rev-vdW-DF2 predicts that an ordered monolayer of the amine C6H7N (R-NH2 → RNH2*, R = phenyl) on pristine m-ZrO2(001) (2.48 molecules per nm², 2 per cell) (remark: includes a rearrangement of the surface) has an average number of bonds formed with the substrate of 1.5 per molecule, a mean bond length between adsorbate N and surface Zr of 2.39 Å and a bond distance between the adsorbate C and the surface Zr of 2.97 Å.
rev-vdW-DF2 gives an ordered monolayer of the carboxylic acid C7HF5O2 (R-COOH → RCOO* + ½ H2, R = pentafluorophenyl) on clean Ir(111) single-crystal surface (3.14 molecules per nm², 2 per cell) an average number of bonds formed with the substrate of 2 per molecule and a mean bond length between adsorbate O and surface Ir of 2.10 Å.